{"compound": "ordered Fe3Si0.25Ge0.75", "space_group": "Pm-3m, #221", "method": "GGA-PBEsol", "formation energy referenced to the Fm-3m phases of Fe3Ge and Fe3Si [meV/atom]": 1.278}